DFT results

Task: estimate the r²SCAN+rVV10//rev-vdW-DF2 result for the reaction AlHI* → AlI* + H* on Al/Co-terminated CoAl(110) (remark: the same calculation in rev-vdW-DF2 missed its lab check; the slab's lower magnetic state isn't used).
Answer: activation barrier from the adsorbed reactant 0.02 eV

Q: What does ωB97M-V//r²SCAN+rVV10 give for the reaction O-H* + TiI4 → O-TiI3* + HI on methylated a-SiO$_2$ representing SiOCH, with surface densities of 2.8 nm⁻² for Si-CH$_3$ and 1.4 nm⁻² for OH (slab cell with a surface area of 1.45 nm²) (remark: r2SCAN+rVV10 missed its lab check on barriers; one patch of a glass that a learned potential made; the slab may have a lower form)?
A: The activation barrier (from the adsorbed state) is 0.60 eV and the transition-state energy (relative to the separated reactants) is -0.08 eV.

Q: What does PBE0-D3(BJ) give for gaseous BiH2(tBu)?
A: The dipole moment is 1.06 D, the HOMO energy is -6.62 eV, the calculated HOMO-LUMO gap is 6.07 eV, the zero-point energy is 349.8 kJ/mol, the standard entropy at 298 K is 376 J/(mol K) and the harmonic wavenumber of the strongest infrared band is 1810 cm-1.

Task: estimate the TASK on r²SCAN geometries result for SnO$_2$ (tetragonal, P42/mnm) with 1.04% F occupancy of the O site (5.7×10²⁰ cm⁻³) (periodic charge-neutral doping, pristine r2SCAN lattice constants, SOC not included) (remark: not checked against measurements).
Answer: dopant scattering potential for electrons (rms matrix element times cell volume, between states 0.57 Å⁻¹ apart and 1.07 eV from the band edge) 75 eV Å³

Task: estimate the rev-vdW-DF2 result for the reaction RuO(dmbd)* → Ru(dmbd)* + O* on Ru(10-11) (dmbd: 2,3-dimethylbutadiene) (remark: this method missed its lab check; the barrier may be far too high, as the path may not begin at the reactant's lowest pose).
Answer: activation barrier from the adsorbed reactant 0.37 eV

Q: What does PBE0-D3(BJ) on r²SCAN+rVV10 geometries give for the reaction Si-N + HBr → Si-Br + H-N of one molecule with one Si-N bond in a-SiN:H with 20 at.% H (Si$_{44}$N$_{62}$H$_{26}$ model) (at one 1.74 Å bond chosen for a low-lying TS, where the attacked Si has 4 N neighbors and the leaving N has 1 H and 2 Si, at 115° and 124° to the bond) (remark: the glass is a bond-switching model)?
A: The calculated gap of the cell at Γ (before the molecule comes) is 6.19 eV.

Task: estimate the ωB97M-V/SMD//B3LYP-D4 result for the aqueous cleavage of the Ge-Ge bond of Ge(GeH3)3-GeH3 (a cluster model of germanium) by HF2⁻ (3 further explicit waters, etchant at 1 mol/L, direct path with no adduct) (remark: this method missed its lab check; ωB97M-V's barriers for Ge and SiGe are far above those from measured etch rates).
Answer: gas-phase electronic part of the Gibbs energy barrier at 25 °C 105.8 kJ/mol, continuum solvation part of the Gibbs energy barrier at 25 °C 31.3 kJ/mol, zero-point part of the Gibbs energy barrier at 25 °C -15.0 kJ/mol, thermal enthalpy part of the Gibbs energy barrier at 25 °C 5.2 kJ/mol and entropic (-TΔS) part of the Gibbs energy barrier at 25 °C 42.3 kJ/mol

Q: What does DFT (PBEsol) give for bulk diffusion of Zn in fcc Cu (remark: the same calculation in r2SCAN missed its lab check)?
A: The activation energy including any defect formation is 2.01 eV.

Q: What does DFT (r2SCAN) give for the fcc Al Σ67(972)/[$\bar{1}$11] symmetric tilt GB?
A: The radius of the largest interstitial hole, to the nearest nucleus is 2.26 Å.

Task: estimate the HSE06 on r²SCAN geometries result for an O atom (bonded to 2 In and 1 Ga; 2.06 Å from the defect) at an O vacancy (charge +2; the missing O was bonded to 1 Ga and 3 Zn; nearest metals Ga at 1.8 Å, Zn at 2.0 Å, Zn at 2.2 Å, Zn at 2.7 Å and In at 3.6 Å) in amorphous oxide with a metal composition of In:Ga:Zn = 2:1:2 (remark: such values missed their lab check; a learned potential made the glass).
Answer: quadrupole coupling C_Q of ¹⁷O 4.97 MHz

Task: estimate the RPBE on r²SCAN geometries result for Ti on Sc's site in Al3Sc in Pm-3m (rich limits set by the pure elements or spontaneous vacancies, ignoring other compounds) (remark: not checked against measurements).
Answer: solution energy (Al-rich, Ti from bulk Ti) -1.41 eV and solution energy (Sc-rich, Ti from bulk Ti) 0.33 eV

Q: What does DD-PBE0 on HSE06 geometries give for an iron substitutional on tin (FeSn) in rutile SnO$_2$ in P4$_2$/mnm (charge 0, spin 2, about D2h symmetry, nucleus: Sn with 6 O at 2.05 to 2.11 Å, 3.16 Å from the atom with the most spin, mean of 2 alike)?
A: The net spin on the atom (in its Voronoi cell) is 0.007 electrons.

Task: estimate the rev-vdW-DF2 result for Br loss from SiBrN(CH$_3$)$_2$* to give SiN(CH$_3$)$_2$* and Br* on the Si-terminated (210) facet of TiSi (axis convention b < c < a) (remark: this method missed its lab check).
Answer: activation barrier from the adsorbed reactant 0.04 eV

Q: What does DFT (r2SCAN) give for an O atom (bonded to 1 In, 1 Ga and 1 Zn; 2.51 Å from the defect) at interstitial H (charge +1; as a hydroxyl; nearest metals Zn at 2.4 Å, Ga at 2.6 Å, Ga at 2.6 Å, In at 3.1 Å and Zn at 3.2 Å) in low-density a-InGaZnO$_4$ (ρ = 5.53 g/cm³) (remark: such values missed their lab check; a learned potential made the glass)?
A: The quadrupole coupling C_Q of ¹⁷O is -4.37 MHz and the field-gradient asymmetry η is 0.75.

Q: What does scalar-relativistic r²SCAN give for the Zn + Tl system (two neutral atoms in free space) (energies in the center-of-mass system, classical scattering by the repulsive branch of the lowest state identified) (remark: not checked against measurements)?
A: The momentum-transfer cross section (at 100 eV) is 4.80 Å², the momentum-transfer cross section (at 300 eV) is 3.10 Å², the momentum-transfer cross section (at 1000 eV) is 1.74 Å² and the momentum-transfer cross section (at 3000 eV) is 0.966 Å².

Q: What does r²SCAN+rVV10 give for a shorted capacitor of wurtzite AlN (0001) between Au(111) electrodes (8 cation planes thick, fcc Au strained to fit the film, abrupt single-domain model, planes counted from the interface that the polarization points away from) (remark: not checked against measurements; the electrode is strained by up to 6.6%)?
A: The mean cation Bader charge in cation plane 1 is 2.42 e, the mean cation Bader charge in cation plane 2 is 2.41 e, the mean cation Bader charge in cation plane 3 is 2.41 e, the mean cation Bader charge in cation plane 4 is 2.41 e, the mean cation Bader charge in cation plane 5 is 2.41 e and the mean cation Bader charge in cation plane 6 is 2.41 e.

Task: estimate the HISS result for N on Ge's site next to a vacancy of Ge in diamond-cubic Ge in Fd-3m (net spin 1 μB at charge -2 and 0 μB at charge -3) (remark: this method missed its lab check).
Answer: transition level above valence band (-2/-3) 0.84 eV and transition level below conduction band (-2/-3) 0.22 eV

Task: estimate the r²SCAN-D4/SMD//B3LYP-D4 result for Si-Si bond cleavage in Si(OH)$_3$-SiH$_3$ (a cluster model of silicon) by HF$_2$⁻ in aqueous solution (6 additional explicit water molecules, 1 M etchant, associative pathway, not the lowest path found) (remark: this method missed its lab check).
Answer: Gibbs energy barrier at 25 °C (largest rise from the reactants or any minimum reached first) 64.4 kJ/mol

Task: estimate the r²SCAN+rVV10 result for AlN(10-10), with one OH on each top Al and one H on each top N, after adsorbing 6.5 HF per nm² (A = 0.93 nm² per surface cell) (remark: a rebuilt layer, which a real surface needn't reach; from a provisional projection; the starting surface has a lower form).
Answer: mean ICOHP of the intact back bonds to N before the modification (surface Al bonded to 2 F of the added atoms) -5.44 eV and mean ICOHP of the intact back bonds to N after the modification (surface Al bonded to 2 F of the added atoms) -4.96 eV

Q: What does hybrid DFT (HSE06) give for Ge on Ga's site next to a vacancy of Ga in wurtzite GaN in P63mc (charge +1, spin 3/2, about C1 symmetry, nucleus: N with 3 Ga at 1.93 to 1.94 Å, with the most spin) (remark: the ground state is unsure)?
A: The isotropic ¹⁴N hyperfine coupling a is 11.6 MHz, the axial ¹⁴N hyperfine coupling b (A∥ = a + 2b) is 13.0 MHz, the quadrupole coupling eQVzz/h of ¹⁴N is 4.41 MHz, the field-gradient asymmetry η is 0.03, the net spin on the atom (in its Voronoi cell) is 0.870 electrons and the net s spin on the atom (in its PAW sphere) is 0.023 electrons.

Q: What does transition-state theory with Eckart tunneling on ωB97M-V//ωB97X-D3(BJ) (ωB97X-V for some structures) give for the homogeneous gas-phase silylation step MoCl$_4$ + SiHCl$_3$ → Mo(SiCl$_3$)Cl$_3$ + HCl (remark: not checked against measurements)?
A: The log10 of the rate constant in cm³ molecule⁻¹ s⁻¹ (100 °C, high-pressure limit) is -36.8, the log10 of the rate constant in cm³ molecule⁻¹ s⁻¹ (200 °C, high-pressure limit) is -32.1, the log10 of the rate constant in cm³ molecule⁻¹ s⁻¹ (300 °C, high-pressure limit) is -29.0 and the log10 of the rate constant in cm³ molecule⁻¹ s⁻¹ (400 °C, high-pressure limit) is -26.7.

Task: estimate the DFT (r2SCAN) result for interstitial Zn in amorphous BN with sp²-hybridized bonding (charge state q = 0, lowest-energy site per supercell, averaged over supercells) (remark: this method missed its lab check; the glass is a bond-switching model).
Answer: distance from Zn to its nearest atom 1.94 Å

Q: What does a collision-limit estimate on ωB97M(2)//PBE0-D3(BJ) give for the gas-phase reaction Mo(SiMe3)F5 → MoF5 + SiMe3 (remark: not checked against measurements)?
A: The log10 of an upper bound on the high-pressure rate constant in s⁻¹ (200 °C) is 3.0, the log10 of an upper bound on the high-pressure rate constant in s⁻¹ (300 °C) is 5.9 and the log10 of an upper bound on the high-pressure rate constant in s⁻¹ (400 °C) is 7.9.

Q: What does CCSD(T)//ωB97X-D3(BJ) give for the gas-phase dissociative electron attachment e⁻ + ZrCl3(OMe) → ZrCl2(OMe) + Cl⁻ (remark: not checked against measurements)?
A: The thermochemical threshold energy at 0 K is 1.47 eV.

Q: What does r²SCAN+rVV10 give for tetragonal (P42/nmc) Hf$_{0.5}$Zr$_{0.5}$O$_2$ doped with 6.25 at.% Si (cation basis) (on a (111) polar-phase template at -2% epitaxial strain, in its own energetically favored orientation, one Hf$_{15}$Zr$_{15}$Si$_2$O$_{64}$ quasirandom configuration) (remark: the tetragonal cell is distorted, and is tetragonal only on average)?
A: The mean Bader charge of Si is 3.31 e, the mean Bader charge of Hf is 2.73 e, the mean Bader charge of Zr is 2.69 e and the mean Bader charge of O is -1.38 e.

Task: estimate the ωB97M-V//ωB97X-D3(BJ) result for anion dissociation (WOCl⁻ → WO⁻ + Cl, gas phase) (remark: not checked against measurements; a ground state's spin is unsure).
Answer: dissociation energy at 0 K 5.41 eV

Q: What does hybrid DFT (HSE06) give for N-decorated O vacancy near the interface of amorphous Al$_2$O$_3$ on amorphous InGa$_3$Zn$_2$O$_8$ (5.2 Å into the a-Al$_2$O$_3$ from interface 1) (remark: one site in one model; a lower structure may be missing; not checked against measurements)?
A: The passivation reaction energy (negative if exothermic) exchanging atoms with N2 molecules (Fermi level at mid-gap of amorphous InGa3Zn2O8) is 2.45 eV and the passivation reaction energy (negative if exothermic) from NH3, releasing 3/2 H2 (Fermi level at mid-gap of amorphous InGa3Zn2O8) is 3.57 eV.

Task: estimate the ωB97M-V//ωB97X-D3(BJ) result for the gas-phase dissociative electron attachment e⁻ + LuI2 → LuI + I⁻ (remark: not checked against measurements).
Answer: thermochemical threshold energy at 0 K -0.02 eV

Task: estimate the scalar-relativistic MP2 result for the Te + Xe system (two neutral atoms in free space) (state: lowest found, energy reference: free atoms) (remark: not checked against measurements).
Answer: interaction energy (3.75 Å apart) -0.004 eV

Q: What does hybrid DFT (HSE06) give for Ti on Hf's site in monoclinic HfO2 in P21/c (remark: this method missed its lab check on levels)?
A: The zero phonon line (hole capture at charge -1) is 3.71 eV, the relaxation energy (hole capture at charge -1) is 1.02 eV, the mean phonon energy (hole capture at charge -1) is 75 meV, the lower bound on the Huang Rhys factor (hole capture at charge -1) is 13.6, the classical barrier to nonradiative capture (hole capture at charge -1) is 1.79 eV and the emission peak if radiative (hole capture at charge -1) is 2.70 eV.

Task: estimate the r²SCAN+rVV10 + spin-orbit coupling result for Se-site Al in free-standing 2H-MoSe$_2$ single layer (remark: such values missed their lab check).
Answer: transition level above valence band (+1/0) -0.09 eV, transition level below conduction band (+1/0) 1.55 eV, transition level relative to the vacuum level (+1/0) -5.57 eV, transition level above valence band (0/-1) 0.79 eV, transition level below conduction band (0/-1) 0.68 eV and transition level relative to the vacuum level (0/-1) -4.69 eV

Task: estimate the r²SCAN ΔSCF on HSE06 geometries result for an In atom (bonded to 4 O at 2.09 to 2.36 Å and 1 In at 2.99 Å; 1.9 Å from the defect's centre; 3.5 Å into the amorphous InGa3Zn2O8 from the interface) at an O vacancy (charge 0; 4.1 Å into the amorphous InGa3Zn2O8 from the interface) in a stack of a-HfO$_2$-coated a-InGa$_3$Zn$_2$O$_8$ (remark: atoms' shifts narrowly missed their lab check; one small model of the interface; includes a wider rearrangement of the stack).
Answer: core-level In 3d binding-energy shift (relative to the mean line inside the amorphous InGa3Zn2O8 without the defect) -0.47 eV